Formula	Symmetry	Case	Theory	Result
Al2NP	P3m1, No. 156	(0001) plane strained biaxially by +1%, remaining dimensions unchanged	PET-OMAD-S (machine-learned potential)	energy relative to the unstrained cell 2.274 meV/atom; mean in-plane stress, positive in tension 2.381 GPa
barium calcium tungstate	C2/m, No. 12	-1% [001] uniaxial strain	DFT-r2SCAN	energy relative to the unstrained cell 0.765 meV/atom; uniaxial stress, positive in tension -1.680 GPa
Cd4SSe2Te3Zn2	P1, No. 1	(100) plane strained biaxially by +2%, remaining dimensions unchanged	Stillinger-Weber (force field)	energy relative to the unstrained cell 9.142 meV/atom; mean in-plane stress, positive in tension 2.490 GPa
At2Cl2Cs2Pb	I4/mmm, No. 139	+1% [110] uniaxial strain	PET-MAD-S 1.6 (machine-learned potential)	energy relative to the unstrained cell 0.351 meV/atom; uniaxial stress, positive in tension 0.244 GPa
ordered Rb2Se0.5Te0.5	R-3m, No. 166	-1.2% (11-20) biaxial strain	DFT (LDA)	energy relative to the unstrained cell 0.941 meV/atom; mean in-plane stress, positive in tension -0.294 GPa
Ba3O9Sc4	R-3, No. 148	+3% (11-20) biaxial strain	PET-MAD-S 1.6 (machine-learned potential)	energy relative to the unstrained cell 20.04 meV/atom; mean in-plane stress, positive in tension 7.072 GPa
BaCd2Cs2Se4	C2/m, No. 12	+1.2% [100] uniaxial strain	DFT-PBEsol	energy relative to the unstrained cell 0.617 meV/atom; uniaxial stress, positive in tension 0.478 GPa
2H-MoTe2	P63/mmc	-1.5% uniaxial strain along [1-100]	DFT (LDA)	energy relative to the unstrained cell 2.285 meV/atom; uniaxial stress, positive in tension -2.025 GPa
SnSi3	P3m1	-0.75% biaxial strain in the (0001) plane	DFT-r2SCAN	energy relative to the unstrained cell 1.532 meV/atom; mean in-plane stress, positive in tension -1.423 GPa
CdHg5S2Se4	P1, No. 1	-1% (001) biaxial strain	PET-MAD-S 1.6 (machine-learned potential)	energy relative to the unstrained cell 1.099 meV/atom; mean in-plane stress, positive in tension -0.660 GPa
Ac2Br2SSe	P-4m2, No. 115	(001) plane strained biaxially by +1.5%, remaining dimensions unchanged	r²SCAN+D3(BJ)	energy relative to the unstrained cell 5.530 meV/atom; mean in-plane stress, positive in tension 1.767 GPa
Rb3TlCl4	I4/mmm	-1.5% biaxial strain in the (100) plane	PET-OMat-S (machine-learned potential)	energy relative to the unstrained cell 2.019 meV/atom; mean in-plane stress, positive in tension -0.619 GPa
BaNi2P2	I4/mmm	+2.4% biaxial strain in the (001) plane	CHGNet 0.3.0 (machine-learned potential)	energy relative to the unstrained cell 3.664 meV/atom; mean in-plane stress, positive in tension 1.603 GPa
solid hydrogen peroxide (HO)	-	+1.6% (110) biaxial strain	rVV10	energy relative to the unstrained cell 0.587 meV/atom; mean in-plane stress, positive in tension 0.736 GPa
AlN3Y2	Immm, No. 71	(010) plane strained biaxially by +2.4%, remaining dimensions unchanged	optB86b-vdW	energy relative to the unstrained cell 18.00 meV/atom; mean in-plane stress, positive in tension 9.233 GPa
HfZr2	P6/mmm, No. 191	-1.5% (0001) biaxial strain	SevenNet-l3i5 (machine-learned potential)	energy relative to the unstrained cell 6.886 meV/atom; mean in-plane stress, positive in tension -3.249 GPa